Computed values

- Mo solute atom in the Σ9 (221)/[1-10] symmetric tilt GB of face-centred cubic Cu, solute replacing Cu at 0.5 Å from the GB plane, coverage of 1 atom per 0.77 nm²: r2SCAN (remark: this method missed its lab check) E_seg vs. substitutional solute in bulk Cu (E_seg < 0: segregation favored) 0.17 eV